Calculated properties

calcite-type AlBO₃, zinc replacing boron, 1/8 substitution | r²SCAN | substitutional energy 6.60 eV
Al1 In1 O3 (No. 155), Sn<sub>In</sub>, 1 in 8 | MS2 (remark: doubtful: it includes the strain energy of another functional's geometry) | substitutional energy 1.32 eV
PdPtSTe (R3m), Sb substituting for S, 1 in 7 | r²SCAN (remark: doubtful: it includes the strain energy of another functional's geometry) | substitutional energy -0.24 eV
ordered In<sub>0.25</sub>Ga<sub>0.75</sub>Sb (No. 215), Sn<sub>Ga</sub>, 1 in 12 | LDA (remark: doubtful: it includes the strain energy of another functional's geometry) | substitutional energy 0.86 eV
rhombohedral lanthanum aluminate, Ge<sub>Al</sub>, 1 in 8 | GGA-PBEsol | substitutional energy 6.10 eV
ordered Si<sub>0.75</sub>Ge<sub>0.25</sub>C (No. 215), Li<sub>Ge</sub>, 1 in 4 | GGA-PBEsol (remark: doubtful: it includes the strain energy of another functional's geometry) | substitutional energy 4.42 eV
Mo4 S3 Se2 Te3 (No. 8), I<sub>Te</sub> (site 3 of 3), 1 in 6 | r2SCAN+rVV10 (remark: doubtful: it includes the strain energy of another functional's geometry) | substitutional energy 0.73 eV
Cr1 Na1 Se2 (No. 166), Mg<sub>Na</sub>, 1 in 7 | LDA | substitutional energy 0.60 eV